We ran DFT (r2SCAN) on MgRh2In [Fm-3m, #225] and found that its V/N is 15.6 A^3/atom.
We ran HSE06+D3(BJ) on TaMo3S4Se4 [P3m1, #156] and found that its formation enthalpy is -0.92 eV per atom.